Simulation summary

## Sn2Li2Te3 [No. 166]
HSE06 hybrid DFT results
calculated bandgap: 0.99 eV

## V3Cd3RbO11 [No. 14]
r2SCAN, averaged at 300 K results
direction-averaged hole mass: 4.57 mₑ

## Na4I3Br [No. 221]
r2SCAN+rVV10 results
volume per atom: 31.1 Å³ per atom

## Al2Pd2Sr [No. 139], wavelength: 633, thickness: 10
GGA-PBEsol results
lowest plasma energy Ep over electric-field directions: 3.90 eV
median-to-maximum ratio of the plasma frequencies along the three principal axes: 1
reflectivity at 633 nm: 83 %
Q_LSP (−ε′/ε″) at 633 nm: 2.09
perceptual lightness L*: 90
a*: -4

## xenotime YPO4 [No. 141], temperature: 600
Boltzmann equation in PET-MAD (on a structure that the potential relaxed and DFT didn't) results
MLIP-BTE mean free path Λ50 at 50% thermal conductivity accumulation at 600 K: 18.1 nm

## TiRa2O4 [No. 139]
HSE06 hybrid DFT results
magnetic moment per atom: 0.00 μ_B/atom

## rock-salt ThC [Fm-3m]
phonons alone in r2SCAN, at 300 K results
r2SCAN electron mean free path at 300 K: 4.9 nm

## Cu2PdLi [No. 123]
r2SCAN meta-GGA results
electrical resistivity due to phonon scattering at 300 K in the direction of highest conductivity, calculated with r²SCAN: 3.41 micro-ohm cm
ρ_max/ρ_min over crystal directions in r2SCAN: 1.13
phonon-limited electrical resistivity at 77 K from the Ziman formula: 0.53 micro-ohm cm
phonon-limited (1/ρ)(dρ/dT) at T = 300 K from r2SCAN: 0.372 % per K
r2SCAN Drude scattering time τ at 300 K: 27.4 fs
r2SCAN plasma frequency: 7.10 eV

## BiIn6Sr [No. 123]
r2SCAN meta-GGA results
bandwidth of hyperbolic dispersion: 0.00 eV
CIE 1976 a,b chroma: 2
perceptual lightness L*: 93
a*: 0.00
CIELAB b*: 2
lowest plasma energy Ep over electric-field directions: 5.74 eV

## MgS2C2N2 [No. 14]
r2SCAN meta-GGA results
ΔHf: -0.29 eV atom⁻¹

## Bi6NdK [No. 225]
r2SCAN+rVV10 results
ρ: 9.69 g/cm³
electronic density of states at the Fermi level N(EF): 0.562 per eV per atom

## Zr2N2Se [No. 194]
r2SCAN meta-GGA results
magnetic moment per atom: 0.00 μ_B/atom

## InAuS2 [No. 166]
r2SCAN+rVV10 results
elastic shear modulus: 14.4 GPa
Young's modulus E: 40.5 GPa

## Ga2Te3 [Cc]
HSE06 hybrid DFT results
calculated direct band gap: 1.45 eV
calculated Eg (with SOC): 1.23 eV
experiment: Ga2Te3 (sphalerite type, F-43m): band gap 1.1 eV

## TaTl2NaTe4 [No. 121]
r2SCAN meta-GGA results
optical dielectric constant: 8.75

## TiLuN2 [No. 166]
PBEsol, fully quasi-harmonic results
full-QHA αV/3 at 300 K (PBEsol): 8.3 ppm/°C

## Al4CrO10H5 [No. 36]
r2SCAN+rVV10 results
volume per atom: 8.1 Å³ per atom

## Zn2S2O4 [No. 4]
r2SCAN meta-GGA results
ΔHf: -1.36 eV atom⁻¹

## Hg3TeF6 [No. 148]
rev-vdW-DF2 results
calculated bandgap: 1.57 eV

## Ti2Li2CO2 [No. 166]
r2SCAN+rVV10, for the best-conducting or the mean polarisation results
lowest plasmon energy for the most conductive or the average polarisation: 6.49 eV

## Th2N2ClF [P4mm]
r2SCAN+rVV10 results
ρ: 8.46 g/cm³
cohesive energy (E_coh): 6.80 eV atom⁻¹

## TeCl3F3 [No. 160]
r2SCAN+D4 results
energy relative to the most stable decomposition products: 18 meV atom⁻¹

## BaPoO3 [No. 167]
HSE06 hybrid DFT results
calculated bandgap: 0.19 eV

## Mg2BeP2 [P3m1]
an independent-particle absorption spectrum (r2SCAN, shifted to HSE06's gap) results
electronic contribution to the relative permittivity at the independent-particle level: 8.06
static birefringence Δn (IPA): 0.213
zero-frequency IPA refractive index n(0): 2.84
polarization anisotropy of the absorption onset: 0.03 eV
calculated blueshift of the optical absorption onset from the electronic band gap: 1.40 eV